Formula & Space group & Case & Theory & Remark & Result \\
\hline
MgZn$_{2}$O$_{3}$ & No. 9 & uniaxial strain ∥ [001]: -1.5% & optB88-vdW & - & hole conductivity effective mass (directional harmonic mean) 0.768 mₑ \\
ordered HgS$_{0.5}$Te$_{0.5}$ & No. 59 & lattice fixed to that of Pb$_{2}$STe & GGA-PBEsol & - & electronic density of states near the Fermi level (within about 0.2 eV) 0.485 states/eV per atom \\
ordered Ge$_{0.5}$Si$_{2.5}$N$_{4}$ & No. 6 & -0.75% biaxial strain parallel to (001) & GGA-PBE & - & cell volume per atom 11 A^3/atom \\
HfZr$_{2}$TiS$_{8}$ & No. 111 & - & GGA-PBEsol & - & calculated direct band gap 0.593 eV \\
RuPt2Ni & P4/mmm & -3.6% uniaxial strain along [110] & PET-OMAD-S (machine-learned potential) & - & energy difference ΔE with respect to the unstrained lattice 24.93 meV per atom; uniaxial stress σ (positive in tension) -17.78 GPa \\
ordered Ba$_{0.5}$Ca$_{0.5}$O & No. 187 & - & MACE-MPA-0 (machine-learned potential) & - & ΔH$_{f}$ -2.7 eV/atom \\
C14 Laves phase ThMn2 & P63/mmc & - & GGA-PBEsol & - & electronic density of states near the Fermi level (within about 0.4 eV) 1.304 states/eV per atom; electron spin polarization in an energy window around E$_{F}$ -4.78 %; maximum local spin moment 1.705 Bohr magnetons \\
Sc$_{2}$ZnSiO$_{6}$ & No. 187 & - & HSE & - & calculated direct band gap 1.971 eV \\
CsNaGeAs$_{2}$ & No. 46 & - & GGA-PBE & - & mass per unit volume 3.512 g/cm^3; mean NN distance 2.793 Å; lattice constant a 6.631 Å; b 6.790 Å; c-axis length 15.90 Å; average Cs-site bond length (8 nearest neighbors) 3.791 Å \\
Ru$_{6}$Rh$_{7}$Co & No. 156 & - & GGA-PBEsol & - & magnetization M 0.1 μB per atom \\
InScO$_{3}$ & No. 155 & - & WC & - & calculated band gap 2.8 eV \\
PtAsF & - & sheet, +3% uniaxial strain in its plane, at right angles to a shortest lattice vector & GGA-PBE & doubtful & ionization potential 6.0 eV \\